a-SiO2 with a surface OH coverage of 4.1 per nm², tetrakis(dimethylamido)hafnium adsorbed on a full inhibitor layer of acetic acid (bound by AcOH + OH* → C2H3O2* + H2O; 3.4 per nm²), 1.45 nm² cell, gas at 10 Pa / transition-state theory on HSE06-D3(BJ)//r2SCAN+rVV10 (remark: not checked against measurements; one patch of a glass that a learned potential made; the slab has a lower form; with estimated vibrations) / log10 of the equilibrium fractional coverage by the intact molecule, ignoring reactions (250 °C) -9.9
bare W(110) surface, butylamine adsorbed, 1.13 nm² cell, gas at 10 Pa / transition-state theory on r2SCAN+rVV10 / log10 of the equilibrium fractional coverage by the intact molecule, ignoring reactions (250 °C) 0.0